Calculated properties

According to HISS, Pb₄GeTe₅ (1 0 0) (I4) (t_film = 15.0 Å) has an ionization energy of 5.1 eV.

According to LDA, a (0001) slab of cesium nonachlorodibismuthate (Cs₃Bi₂Cl₉) (P321) (t_film = 9.4 Å) has an ionization energy of 6.6 eV.

According to r2SCAN, a (0001) slab of low quartz (silicon(IV) oxide) (t_film = 9.1 Å) has an ionization energy of 8.7 eV. When SiO2 (amorphous) is measured, the ionisation energy is 9.4 eV.

According to rSCAN, a (0 1 0) slab of aluminum(III) oxide (Al₂O₃) (P2₁/c) (t_film = 6.0 Å) has an ionization energy of 7.9 eV.

According to r2SCAN+rVV10, the (11-20) surface of InAl2NAs2 (P3m1) (5.8 Å film) has an ionization energy of 5.4 eV.

At the PBEsol level, the (100) surface of BeHgS2 (Pmn21) (5.5 Å film) shows an ionization energy of 6.2 eV.

At the PBEsol+D3 level, the (11-20) surface of RbLiGeF6 (P312) (10.4 Å film) shows an ionization energy of 6.8 eV.

At the LDA level, the (010) surface of GaAlS3 (Pnma) (5.3 Å film) shows an ionization energy of 6.3 eV.

At the vdW-DF-C09 level, RbGeF₂Cl (0 1 0) (P2₁/m) (t_film = 12.0 Å) shows an ionization energy of 5.8 eV.

According to N12-SX, the (11-20) surface of Rb4SeTe (R-3m) (11.6 Å film) has an ionization energy of 3.7 eV.

At the LDA level, a 2D slab of TiMo₄S₈Se₂ (Cm) (layer count 1) (remark: doubtful) shows an ionization energy of 5.8 eV.

At the PBEsol level, the (10-10) surface of Li2TeF6 (P-31m) (13.1 Å film) shows an ionization energy of 6.4 eV.

According to PBEsol, ScSbTe₃ (0 1 0) (Pnma) (t_film = 6.3 Å) has an ionization energy of 5.1 eV.

According to HSE06, Cd₄Se₃Te (112̄0) (R3m) (t_film = 10.9 Å) has an ionization energy of 6.0 eV.

According to PBEsol, Cd₄HgSe₂Te₃ (0 1 0) (R3m) (t_film = 4.5 Å) has an ionization energy of 5.4 eV.

At the PBEsol level, a sheet of WMo2S5Te (remark: doubtful) shows an ionization energy of 5.3 eV.

At the PBEsol level, SrOsO₃ (0 0 1) (C2/m) (t_film = 16.4 Å) shows an ionization energy of 4.1 eV.

According to HSE06, a (0 0 1) slab of rubidium perrhenate (RbReO₄) (I4₁/a) (t_film = 13.0 Å) has an ionization energy of 8.7 eV.

According to MS-B86bl, the (110) surface of HgZnTe2 (I-42d) (8.9 Å film) has an ionization energy of 5.0 eV.

At the HSE06 level, a (112̄0) slab of barium titanium selenide (BaTiSe₃) (P3m1) (t_film = 9.0 Å) shows an ionization energy of 4.4 eV.

At the HSE06+D3(BJ) level, a 2D slab of PtSn₂Nb₂S₁₀ (Cm) (layer count 1) shows an ionization energy of 5.9 eV.

At the r2SCAN+rVV10 level, a 2D slab of Hf₃TiS₄Se₄ shows an ionization energy of 6.1 eV.

At the r2SCAN level, MgHf₂O₅ (0 0 1) (Cmcm) (t_film = 10.4 Å) shows an ionization energy of 5.6 eV.

At the HISS level, a (0 0 1) slab of strontium fluorotitanate (SrTiF₆) (Fm3̄m) (t_film = 12.8 Å) shows an ionization energy of 11.5 eV.